{"formula": "Ca2MgAl2Se6", "sg": "P1", "xc": "optB86b-vdW", "remark": "doubtful: it includes the strain energy of another functional's geometry", "energy of mixing from Mg3Al2Se6 and Ca3Al2Se6 in the R3 structure [meV/atom]": 38.55}